Crystal & Symmetry & System & Functional & Remark & Mean electron mass [electron masses] \\
\hline
W4Mo4SeSTe14 & P1 & - & rev-vdW-DF2 & - & 0.58 \\
ZnMg$_{2}$S$_{2}$Se & Cmc2$_{1}$, orthorhombic & - & r²SCAN & - & 0.23 \\
Pd$_{2}$GeO$_{6}$ & C2/m, monoclinic & sheet, layer number N = 1 & HSE06+D3(BJ) & - & 1.30 \\
La$_{3}$Li$_{4}$SbO$_{8}$ & I4mm, tetragonal & - & r²SCAN & - & 0.66 \\
Zn$_{4}$Be$_{2}$TeSe$_{5}$ & Cm, monoclinic & - & GGA-PBEsol & - & 0.13 \\
ZrNa$_{2}$Cl$_{6}$ & R$\bar{3}$, rhombohedral & sheet, number of layers: 2 & DFT-LDA & doubtful: the result may have an error that comes from the set-up or the analysis & 2.23 \\
Hf2Pt3S7Se3 & Cm & - & rVV10 & doubtful & 0.58 \\
PtSrO$_{3}$ & Cmcm, orthorhombic & - & r²SCAN & - & 1.31 \\
SrCaGe4O10 & P1 & - & DFT-LDA & - & 0.34 \\
CsSbF$_{4}$ & C2, monoclinic & - & DFT-LDA & doubtful: it relaxed to a cell whose proportions differ from the given one's by over 8% & 1.64 \\
Al$_{3}$InSb$_{2}$As$_{2}$ & P1, triclinic & - & r²SCAN & - & 0.12 \\
RhCsSeS & R3m, rhombohedral & - & GGA-PBEsol & doubtful & 0.32 \\
ordered In$_{0.4}$Ga$_{0.6}$P & Imm2, orthorhombic & - & r²SCAN & - & 0.11 \\
AlPSiS & P3m1, trigonal & - & r2SCAN+D3(BJ)-ATM & - & 0.54 \\
LuRb$_{3}$F$_{6}$ & C2/m, monoclinic & - & HISS & - & 0.54 \\
InSc$_{2}$N$_{3}$ & I4/mmm, tetragonal & - & HSE & doubtful & 0.34 \\